m-hafnia, arsenic hopping between interstitial positions, path: the lowest for long-range travel along one line, charge +3 | DFT-r2SCAN (remark: not checked against measurements) | diffusion barrier at -1.5% volume change under isotropic (hydrostatic) strain 3.397 eV | diffusion barrier at +1.5% volume change under isotropic (hydrostatic) strain 3.242 eV | hopping barrier for (001) biaxial strain of -2% 3.357 eV | hopping barrier for (001) biaxial strain of +2% 3.181 eV | migration energy at -1% strain under uniaxial stress along [100] 3.326 eV | migration energy at +1% strain under uniaxial stress along [100] 3.314 eV